crystal & space group & method & mean electron effective mass [m_e] \\
\hline
Cd$_{2}$HgTe$_{3}$ & Cmc2$_{1}$ & r2SCAN+rVV10 & 0.07 \\
Be$_{2}$RaAs$_{2}$ & I4/mmm & r2SCAN & 0.50 \\
Hg$_{7}$Ag$_{2}$P$_{8}$Br$_{6}$ & C2/m & r2SCAN & 0.57 \\
LuTeBr & Pmmn & r2SCAN+rVV10 & 0.84 \\
C$_{22}$H$_{22}$N$_{4}$ & P$\bar{1}$ & r2SCAN+rVV10 & 5.90 \\
TlBa$_{2}$ReN$_{4}$ & P2$_{1}$/m & r2SCAN & 0.70 \\
C$_{10}$H$_{12}$BrNO$_{3}$ & P2$_{1}$ & r2SCAN+rVV10 & 3.10 \\
C$_{14}$H$_{8}$Ag$_{2}$N$_{8}$ & P$\bar{1}$ & r2SCAN+rVV10 & 1.60 \\
Ir$_{2}$CdO$_{6}$ & P$\bar{3}$1m & r2SCAN & 3.70 \\
GaIn$_{2}$Cl$_{3}$ & P$\bar{1}$ & r2SCAN+rVV10 & 0.43 \\
As$_{2}$CsH$_{2}$O$_{8}$Sc & No. 14 & r2SCAN & 0.57 \\
Ba4ZrSe6 & R-3c & r2SCAN+rVV10 & 1.60 \\
AlSBr & Pca2$_{1}$ & r2SCAN+rVV10 & 1.20 \\
RbDy(SO4)2 & Pnna & r2SCAN & 3.00 \\
SnAgSbTe$_{3}$ & P2$_{1}$/m & r2SCAN+rVV10 & 0.28 \\
CdK$_{2}$Rb$_{2}$As$_{2}$ & R$\bar{3}$m & r2SCAN+rVV10 & 0.27 \\
Ga$_{12}$Bi$_{2}$Sr$_{6}$O$_{27}$ & R3 & r2SCAN & 1.40 \\
GaCsH$_{2}$ & Pnma & r2SCAN & 0.63 \\
ReFr$_{2}$Cl$_{6}$ & Fm$\bar{3}$m & r2SCAN+rVV10 & 3.30 \\
V$_{3}$AgO$_{8}$ & P$\bar{3}$m1 & r2SCAN & 1.50 \\
TaRb$_{2}$FrTe$_{4}$ & I$\bar{4}$2m & r2SCAN+rVV10 & 0.89 \\
NdS$_{3}$O$_{11}$H & P2$_{1}$/c & r2SCAN & 3.60 \\
UGa$_{2}$PbBr$_{8}$ & P2/m & r2SCAN+U & 33.00 \\
CoCaO$_{3}$ & P$\bar{1}$ & r2SCAN+U & 22.00 \\